Relaxed structures from a DFT study of N on O's site at the perfect basal screw dislocation in ZnO (P63mc)

They can include metastable forms and reference structures, such as a clean host or a free molecule. Learned potentials proposed many of the starting structures, and made any amorphous part.

The defect in the dipole's cell (NO287Zn288, charge -1), relaxed in r2SCAN:
576
Lattice="16.8602 -15.5683 1.6174 16.7856 15.5684 -1.618 0 0 12.941" pbc="T T T"
O 23.581 7.459 -0.677
Zn 10.48 8.083 -0.653
O 12.347 7.465 -0.466
Zn 21.725 8.095 -0.482
O 21.719 10.074 -0.47
Zn 12.356 10.677 -0.481
O 21.724 4.89 -0.382
Zn 12.354 5.488 -0.393
O 17.969 7.474 -0.385
Zn 16.098 8.088 -0.38
O 16.102 10.064 -0.386
Zn 17.97 10.688 -0.381
O 16.105 4.875 -0.3
Zn 17.972 5.497 -0.296
O 17.964 12.662 -0.304
Zn 16.094 13.28 -0.297
O 12.329 2.28 -0.184
Zn 21.709 2.916 -0.207
O 17.963 2.291 -0.132
Zn 16.093 2.898 -0.121
O 16.141 -0.294 0.125
Zn 18.008 0.318 0.124
O 21.774 -0.291 0.185
Zn 12.377 0.315 0.194
O 3.928 2.281 0.207
Zn 30.113 2.901 0.187
O 18.007 -2.886 0.299
Zn 16.133 -2.278 0.294
Zn 23.615 0.356 0.33
O 12.37 -2.893 0.372
Zn 21.76 -2.268 0.393
O 10.526 -0.296 0.409
O 26.321 2.244 0.367
Zn 7.702 2.868 0.459
O 23.627 -2.873 0.608
Zn 10.52 -2.264 0.579
O 7.703 4.845 0.588
Zn 26.386 5.483 0.615
O 10.511 -5.494 0.668
Zn 23.625 -4.854 0.653
O 27.354 -5.507 0.94
Zn 24.526 8.093 0.942
Zn 6.797 -4.859 0.966
O 6.782 -2.879 1.009
Zn 27.36 -2.273 1.035
O 24.547 4.846 1.032
Zn 9.538 5.474 1.008
O 9.539 7.454 0.966
O 20.776 7.481 1.134
O 13.297 10.057 1.135
Zn 20.778 10.691 1.149
O 29.216 -2.918 1.234
Zn 4.921 -2.276 1.222
O 27.369 -0.309 1.204
Zn 24.548 2.869 1.159
O 13.298 4.868 1.223
Zn 20.78 5.505 1.236
O 15.159 7.466 1.237
Zn 13.29 8.082 1.152
Zn 18.908 8.093 1.233
O 18.909 10.07 1.236
Zn 15.162 10.681 1.233
Zn 6.772 0.355 1.289
O 9.475 2.249 1.255
O 18.914 4.882 1.321
Zn 15.165 5.489 1.319
O 15.159 12.654 1.32
Zn 18.901 13.285 1.316
O 4.93 -0.303 1.433
Zn 29.214 0.308 1.423
O 20.765 2.29 1.413
Zn 13.286 2.895 1.437
O 32.961 -0.319 1.488
Zn 1.182 0.31 1.494
O 15.149 2.274 1.493
Zn 18.9 2.904 1.489
O 15.19 -13.301 1.745
O 18.961 -0.291 1.739
Zn 18.926 -12.656 1.751
O 13.321 -0.3 1.813
Zn 15.195 0.292 1.751
Zn 20.82 0.335 1.797
O 29.166 2.262 1.807
Zn 4.865 2.921 1.828
O 18.941 -10.693 1.916
Zn 15.208 -10.076 1.93
O 15.177 -2.867 1.891
Zn 18.95 -2.275 1.915
O 13.336 -10.71 2.02
Zn 20.795 -10.045 2.006
O 15.196 -8.131 1.998
Zn 18.922 -7.441 2.029
O 18.981 -5.473 1.992
O 20.83 -2.879 2.013
Zn 13.32 -2.283 1.994
O 24.626 -0.272 1.99
Zn 9.542 0.333 2.02
O 6.698 2.254 2.05
Zn 27.318 2.899 1.984
O 20.805 -8.076 2.104
Zn 13.359 -7.454 2.091
O 13.302 -5.488 2.074
Zn 15.229 -4.88 2.057
Zn 20.824 -4.86 2.089
O 9.563 -2.885 2.2
Zn 24.574 -2.247 2.221
O 27.337 4.857 2.231
Zn 6.747 5.482 2.21
O 9.589 -8.109 2.274
Zn 24.544 -7.475 2.297
O 24.565 -5.495 2.27
Zn 9.594 -4.865 2.293
O 7.733 -5.495 2.582
Zn 26.415 -4.871 2.561
O 26.406 -2.894 2.649
Zn 7.738 -2.248 2.634
O 10.497 4.856 2.626
Zn 23.595 5.479 2.646
O 23.581 7.459 2.557
Zn 10.481 8.082 2.583
O 3.982 -2.9 2.837
Zn 26.383 0.335 2.832
O 23.544 2.257 2.803
Zn 12.355 5.486 2.841
O 12.347 7.463 2.769
O 17.968 7.472 2.849
Zn 21.724 8.094 2.753
O 16.101 10.063 2.849
O 21.72 10.073 2.765
Zn 12.356 10.677 2.755
Zn 30.151 -2.29 2.855
O 7.78 -0.274 2.865
Zn 10.475 2.894 2.874
O 16.105 4.869 2.934
O 21.725 4.89 2.853
Zn 17.971 5.495 2.938
Zn 16.098 8.087 2.855
Zn 17.969 10.687 2.854
O 17.964 12.662 2.932
Zn 16.094 13.281 2.939
O 30.159 -0.322 3.038
Zn 21.71 2.916 3.028
O 2.124 -0.313 3.111
Zn 3.985 0.333 3.058
Zn 32.02 0.304 3.11
O 12.328 2.279 3.052
O 17.962 2.276 3.104
Zn 16.094 2.889 3.111
O 17.998 -13.298 3.37
Zn 16.13 -12.679 3.366
O 16.139 -0.322 3.365
O 21.774 -0.289 3.423
Zn 12.377 0.312 3.428
Zn 18.002 0.295 3.36
O 3.928 2.28 3.443
Zn 30.114 2.901 3.421
O 16.14 -10.724 3.544
Zn 17.998 -10.07 3.539
O 18.034 -2.855 3.536
Zn 16.133 -2.334 3.53
O 21.742 -10.678 3.622
Zn 12.413 -10.059 3.637
O 18.014 -8.125 3.627
Zn 16.136 -7.384 3.624
N 16.14 -5.473 3.624
Zn 17.949 -4.876 3.616
O 12.377 -2.901 3.616
Zn 21.757 -2.267 3.632
O 10.527 -0.3 3.646
Zn 23.615 0.356 3.566
O 26.321 2.245 3.602
O 12.398 -8.091 3.706
Zn 21.743 -7.46 3.721
O 21.777 -5.482 3.706
Zn 12.418 -4.884 3.716
Zn 7.702 2.868 3.694
O 23.626 -2.872 3.846
Zn 10.528 -2.27 3.815
O 7.704 4.845 3.823
Zn 26.385 5.483 3.848
O 23.608 -8.108 3.916
Zn 10.542 -7.469 3.891
O 10.53 -5.492 3.911
Zn 23.628 -4.853 3.89
O 27.354 -5.507 4.177
Zn 6.798 -4.859 4.199
O 6.782 -2.879 4.243
Zn 9.538 5.474 4.243
O 9.539 7.454 4.202
Zn 24.524 8.094 4.175
Zn 27.359 -2.271 4.271
O 24.547 4.846 4.267
O 27.37 -0.307 4.439
Zn 24.548 2.869 4.394
O 20.776 7.481 4.369
Zn 13.29 8.082 4.386
O 13.297 10.057 4.371
Zn 20.777 10.692 4.382
O 29.215 -2.918 4.471
Zn 4.921 -2.275 4.458
Zn 6.773 0.355 4.524
O 9.476 2.249 4.49
O 13.298 4.867 4.458
Zn 20.779 5.505 4.47
O 15.159 7.465 4.472
Zn 18.908 8.093 4.467
O 18.909 10.07 4.47
Zn 15.162 10.682 4.468
O 20.765 2.292 4.648
O 18.914 4.882 4.554
Zn 15.165 5.488 4.551
O 15.158 12.655 4.555
Zn 18.9 13.289 4.551
O 4.931 -0.302 4.669
O 32.962 -0.319 4.726
Zn 1.181 0.314 4.73
Zn 29.214 0.312 4.659
O 15.149 2.273 4.728
Zn 13.286 2.894 4.671
Zn 18.9 2.903 4.718
O 15.189 -13.304 4.988
Zn 18.927 -12.657 4.989
O 18.962 -0.288 4.987
Zn 15.196 0.288 4.976
Zn 20.821 0.336 5.033
O 29.166 2.267 5.044
O 13.32 -0.297 5.051
Zn 4.866 2.923 5.062
O 18.942 -10.695 5.163
Zn 15.21 -10.075 5.155
Zn 20.796 -10.046 5.238
O 15.195 -8.131 5.248
Zn 18.924 -7.442 5.224
O 18.984 -5.474 5.244
Zn 15.226 -4.881 5.188
O 15.177 -2.856 5.175
Zn 13.319 -2.279 5.234
Zn 18.948 -2.275 5.155
O 24.626 -0.272 5.226
Zn 27.317 2.899 5.219
O 13.338 -10.709 5.253
O 20.805 -8.078 5.339
Zn 13.357 -7.453 5.32
Zn 20.827 -4.86 5.323
O 20.828 -2.878 5.256
Zn 9.542 0.332 5.253
O 6.698 2.254 5.285
O 13.311 -5.486 5.36
O 9.563 -2.885 5.437
Zn 6.749 5.483 5.444
O 9.588 -8.109 5.505
Zn 24.544 -7.475 5.532
O 24.564 -5.495 5.51
Zn 9.593 -4.865 5.524
Zn 24.573 -2.246 5.458
O 27.337 4.858 5.466
O 7.732 -5.495 5.816
Zn 26.414 -4.87 5.798
O 23.58 7.459 5.791
Zn 10.48 8.084 5.818
O 26.406 -2.893 5.885
Zn 7.737 -2.248 5.868
O 10.496 4.857 5.861
Zn 23.594 5.479 5.88
O 23.543 2.258 6.038
O 12.346 7.464 6.004
Zn 21.723 8.095 5.986
O 21.718 10.074 5.999
Zn 12.355 10.679 5.99
O 3.981 -2.899 6.072
Zn 30.152 -2.286 6.09
O 7.781 -0.274 6.1
Zn 26.383 0.335 6.068
Zn 10.475 2.894 6.108
O 21.724 4.89 6.089
Zn 12.354 5.488 6.075
O 17.968 7.473 6.084
Zn 16.098 8.087 6.089
O 16.102 10.063 6.083
Zn 17.969 10.689 6.088
O 16.104 4.873 6.169
Zn 17.971 5.496 6.172
O 17.963 12.663 6.166
Zn 16.094 13.285 6.173
O 2.124 -0.309 6.346
O 30.161 -0.318 6.273
Zn 3.984 0.338 6.293
Zn 32.021 0.313 6.343
O 12.329 2.282 6.289
O 17.963 2.292 6.341
Zn 16.092 2.895 6.343
Zn 21.709 2.916 6.264
O 17.995 -13.294 6.608
Zn 16.13 -12.663 6.601
O 16.143 -0.29 6.609
Zn 18.009 0.319 6.596
O 21.774 -0.29 6.661
Zn 12.377 0.316 6.664
O 3.924 2.287 6.678
Zn 30.115 2.912 6.656
O 16.144 -10.702 6.783
Zn 18 -10.044 6.768
Zn 16.126 -7.443 6.834
Zn 17.992 -4.87 6.828
O 18.007 -2.884 6.776
Zn 16.133 -2.276 6.769
Zn 23.615 0.356 6.802
O 26.32 2.246 6.838
O 21.743 -10.676 6.857
Zn 12.41 -10.061 6.866
O 12.392 -8.092 6.939
O 18.001 -8.076 6.856
O 16.127 -5.477 6.889
O 21.771 -5.482 6.948
O 12.37 -2.893 6.86
Zn 21.758 -2.267 6.871
O 10.527 -0.295 6.883
Zn 7.702 2.869 6.929
Zn 21.745 -7.46 6.952
Zn 12.385 -4.87 6.957
Zn 10.534 -7.472 7.124
Zn 23.624 -4.854 7.127
O 23.625 -2.873 7.083
Zn 10.52 -2.263 7.052
O 7.703 4.846 7.059
Zn 26.383 5.482 7.084
O 23.607 -8.107 7.151
O 10.515 -5.495 7.152
O 27.353 -5.506 7.413
Zn 6.795 -4.858 7.432
O 9.538 7.454 7.437
Zn 24.521 8.093 7.411
O 6.781 -2.878 7.478
Zn 27.36 -2.27 7.506
O 24.545 4.846 7.502
Zn 9.538 5.475 7.478
Zn 24.547 2.869 7.63
O 20.776 7.483 7.604
Zn 13.29 8.083 7.621
O 13.298 10.058 7.605
Zn 20.776 10.693 7.617
O 29.215 -2.917 7.705
Zn 4.92 -2.273 7.692
O 27.37 -0.306 7.675
O 9.475 2.252 7.726
O 13.297 4.874 7.694
Zn 20.781 5.508 7.706
O 15.159 7.468 7.707
Zn 18.907 8.094 7.702
O 18.907 10.071 7.705
Zn 15.163 10.683 7.702
Zn 6.772 0.356 7.758
O 18.914 4.888 7.791
Zn 15.165 5.491 7.787
O 15.159 12.656 7.788
Zn 18.899 13.29 7.784
O 4.93 -0.299 7.903
Zn 29.215 0.316 7.893
O 20.763 2.291 7.884
Zn 13.282 2.903 7.907
O 32.963 -0.314 7.958
Zn 1.181 0.323 7.964
O 15.148 2.291 7.965
Zn 18.901 2.913 7.956
O 15.19 -13.293 8.221
Zn 18.925 -12.643 8.222
O 18.958 -0.294 8.219
Zn 15.192 0.316 8.217
O 13.326 -0.296 8.288
Zn 20.819 0.336 8.268
O 29.168 2.274 8.276
Zn 4.865 2.924 8.298
O 18.938 -10.675 8.391
Zn 15.209 -10.052 8.39
O 15.188 -2.881 8.395
Zn 18.943 -2.274 8.387
O 13.343 -10.693 8.488
Zn 20.8 -10.045 8.473
O 15.201 -8.085 8.472
Zn 18.931 -7.447 8.47
O 18.943 -5.473 8.468
Zn 15.189 -4.86 8.478
O 20.817 -2.885 8.489
Zn 13.322 -2.272 8.467
O 24.626 -0.273 8.462
Zn 9.54 0.336 8.49
O 6.697 2.256 8.52
Zn 27.316 2.899 8.454
O 20.804 -8.073 8.573
Zn 13.336 -7.463 8.555
O 13.32 -5.49 8.579
Zn 20.808 -4.866 8.555
O 9.586 -8.11 8.742
O 24.561 -5.495 8.746
O 9.56 -2.884 8.674
Zn 24.574 -2.247 8.694
O 27.336 4.858 8.701
Zn 6.748 5.483 8.681
Zn 24.544 -7.475 8.767
Zn 9.58 -4.862 8.762
Zn 26.412 -4.87 9.033
O 23.58 7.458 9.027
O 7.724 -5.496 9.052
O 26.405 -2.893 9.12
Zn 7.734 -2.246 9.104
O 10.497 4.858 9.096
Zn 23.594 5.479 9.116
Zn 10.48 8.084 9.053
O 12.346 7.467 9.239
Zn 21.723 8.096 9.223
O 21.715 10.074 9.234
Zn 12.357 10.678 9.224
O 3.98 -2.898 9.306
Zn 30.152 -2.285 9.324
O 7.78 -0.272 9.335
Zn 26.383 0.335 9.303
O 23.542 2.257 9.274
Zn 10.474 2.896 9.344
O 21.724 4.89 9.324
Zn 12.354 5.491 9.311
O 17.969 7.477 9.32
Zn 16.098 8.089 9.325
O 16.102 10.065 9.318
Zn 17.97 10.689 9.324
O 16.106 4.88 9.406
Zn 17.973 5.501 9.409
O 17.964 12.664 9.4
Zn 16.094 13.282 9.407
O 30.161 -0.317 9.505
Zn 3.983 0.339 9.527
O 12.328 2.283 9.523
Zn 21.709 2.917 9.499
O 2.123 -0.308 9.577
Zn 32.021 0.314 9.576
O 17.963 2.292 9.575
Zn 16.095 2.904 9.582
O 17.993 -13.282 9.84
Zn 16.128 -12.651 9.835
O 16.14 -0.291 9.837
Zn 18.009 0.32 9.831
O 21.772 -0.293 9.893
Zn 12.377 0.318 9.9
O 3.924 2.287 9.913
Zn 30.115 2.912 9.892
O 16.138 -10.685 10.013
Zn 18.001 -10.045 10.009
O 18.005 -2.883 10.009
Zn 16.134 -2.269 10.002
Zn 23.614 0.355 10.036
O 21.742 -10.674 10.092
Zn 12.408 -10.062 10.106
O 18.004 -8.074 10.096
Zn 16.132 -7.452 10.091
O 16.133 -5.48 10.094
Zn 17.999 -4.863 10.088
O 12.376 -2.895 10.087
Zn 21.755 -2.27 10.103
O 10.528 -0.295 10.117
O 26.32 2.245 10.072
O 12.391 -8.091 10.176
Zn 21.744 -7.459 10.191
O 21.757 -5.481 10.178
Zn 12.381 -4.871 10.186
Zn 7.701 2.87 10.164
O 23.621 -2.874 10.317
Zn 10.523 -2.262 10.286
O 7.703 4.847 10.294
Zn 26.383 5.482 10.321
O 23.605 -8.106 10.386
Zn 10.53 -7.473 10.362
O 10.515 -5.495 10.381
Zn 23.615 -4.855 10.361
O 27.355 -5.506 10.646
Zn 24.522 8.093 10.647
Zn 6.79 -4.857 10.669
O 6.779 -2.877 10.713
Zn 27.361 -2.271 10.74
O 24.545 4.846 10.737
Zn 9.538 5.475 10.714
O 9.539 7.454 10.672
O 20.777 7.483 10.84
O 13.298 10.059 10.84
O 29.216 -2.917 10.939
Zn 4.918 -2.273 10.927
O 27.37 -0.307 10.91
Zn 24.547 2.869 10.865
O 13.297 4.874 10.929
Zn 20.781 5.508 10.942
O 15.159 7.469 10.943
Zn 13.289 8.083 10.857
Zn 18.908 8.095 10.939
O 18.908 10.072 10.941
Zn 15.163 10.682 10.938
Zn 20.777 10.692 10.855
Zn 6.771 0.356 10.994
O 9.475 2.251 10.96
O 18.915 4.888 11.026
Zn 15.165 5.492 11.024
O 15.16 12.656 11.024
Zn 18.9 13.286 11.02
O 4.929 -0.3 11.137
Zn 29.215 0.313 11.127
O 20.763 2.29 11.119
Zn 13.282 2.903 11.143
O 32.961 -0.316 11.191
Zn 1.181 0.316 11.198
O 15.148 2.29 11.198
Zn 18.902 2.912 11.192
O 18.958 -0.295 11.449
O 15.191 -13.291 11.451
Zn 18.925 -12.644 11.459
O 13.326 -0.297 11.519
Zn 15.192 0.316 11.453
Zn 20.819 0.335 11.503
O 29.167 2.269 11.509
Zn 4.865 2.923 11.534
O 18.937 -10.676 11.628
Zn 15.208 -10.053 11.636
O 15.188 -2.882 11.613
Zn 18.943 -2.274 11.626
O 13.342 -10.694 11.725
Zn 20.799 -10.045 11.712
O 15.201 -8.085 11.711
Zn 18.93 -7.447 11.721
O 18.943 -5.474 11.709
Zn 15.188 -4.861 11.707
O 20.816 -2.884 11.722
Zn 13.322 -2.273 11.702
O 24.626 -0.273 11.695
Zn 9.54 0.336 11.725
Zn 27.317 2.899 11.689
O 20.804 -8.073 11.81
Zn 13.336 -7.464 11.797
O 13.319 -5.491 11.796
Zn 20.807 -4.865 11.798
O 6.698 2.256 11.755
O 9.559 -2.883 11.904
Zn 24.575 -2.247 11.926
O 27.335 4.857 11.937
Zn 6.748 5.483 11.917
O 9.586 -8.109 11.979
Zn 24.543 -7.475 12.003
O 24.562 -5.495 11.975
Zn 9.579 -4.862 11.994
O 7.723 -5.496 12.285
Zn 26.413 -4.871 12.267
Zn 7.733 -2.246 12.338
O 10.497 4.857 12.331
O 26.407 -2.894 12.354
Zn 23.595 5.479 12.352
O 3.981 -2.899 12.542
Zn 26.383 0.334 12.538
O 23.543 2.257 12.508
Zn 30.152 -2.288 12.559
O 7.779 -0.273 12.57
Zn 10.475 2.894 12.58
O 30.159 -0.321 12.741
O 2.123 -0.312 12.813
Zn 3.984 0.334 12.763
Zn 32.021 0.305 12.812
O 17.995 -13.292 13.073
Zn 16.131 -12.663 13.07
O 16.143 -10.701 13.245
O 21.742 -10.675 13.328
Zn 12.41 -10.062 13.347
Zn 17.999 -10.044 13.25
O 18.001 -8.076 13.337
O 16.126 -5.479 13.299
Zn 17.991 -4.871 13.345
O 12.393 -8.093 13.413
Zn 21.743 -7.458 13.43
Zn 16.124 -7.445 13.35
O 21.772 -5.481 13.406
Zn 12.384 -4.87 13.414
O 23.607 -8.107 13.621
Zn 10.536 -7.471 13.599
